{"compound": "the gas-phase dissociative ionization e⁻ + n-C3F7OCF=CF2 → n-C3F7 + CF2CFO⁺ + 2 e⁻", "system": "parent molecule: perfluoro(propyl vinyl ether)", "method": "PBE0-D3(BJ)//ωB97X-D3(BJ)", "thermodynamic energy threshold E_thr at 0 K [eV]": 11.60}
{"compound": "gas-phase negative ion formation via e⁻ + BI₂ → BI⁻ + I", "method": "B2GP-PLYP-D3(BJ)//ωB97X-D3(BJ)", "remark": "not checked against measurements", "thermodynamic energy threshold E_thr at 0 K [eV]": 1.66}
{"compound": "Ag⁻ + O₂CH channel in DEA to Ag(O₂CH) in the gas phase", "method": "B2GP-PLYP-D3(BJ)//ωB97X-D3(BJ)", "remark": "not checked against measurements", "thermodynamic energy threshold E_thr at 0 K [eV]": 2.05}
{"compound": "electron-impact dissociative attachment of HfOF₂ gas forming HfF₂ and O⁻", "method": "ωB97M-V//ωB97X-D3(BJ)", "remark": "not checked against measurements; the spin-orbit correction may lower a closed shell slightly too much", "thermodynamic energy threshold E_thr at 0 K [eV]": 5.26}
{"compound": "gas-phase dissociative electron attachment e⁻ + FeCpH → FeH + Cp⁻", "method": "CCSD(T)//ωB97X-D3(BJ)", "remark": "not checked against measurements; spin-contaminated", "thermodynamic energy threshold E_thr at 0 K [eV]": 2.26}
{"compound": "electron-impact dissociative attachment of YOF gas forming YO and F⁻", "method": "PBE0-D3(BJ)//ωB97X-D3(BJ)", "remark": "not checked against measurements", "thermodynamic energy threshold E_thr at 0 K [eV]": 2.57}
{"compound": "electron-impact dissociative attachment of SbO(OH) gas forming Sb(OH) and O⁻", "method": "PBE0-D3(BJ)//ωB97X-D3(BJ)", "remark": "not checked against measurements", "thermodynamic energy threshold E_thr at 0 K [eV]": 3.24}
{"compound": "e + H₂NO → H + HNO+ + 2e (dissociative ionization, gas phase)", "method": "B2GP-PLYP-D3(BJ)//ωB97X-D3(BJ)", "remark": "not checked against measurements", "thermodynamic energy threshold E_thr at 0 K [eV]": 12.74}